Simulation summary

Zr at the bcc Mo Σ19 (116)[1-10] symmetric tilt boundary, most open Mo substitutional site, solute coverage 1/0.61 nm⁻² by r2SCAN meta-GGA (remark: this method missed its lab check) => segregation energy relative to a substitutional site in bulk Mo (negative = favorable segregation) -1.38 eV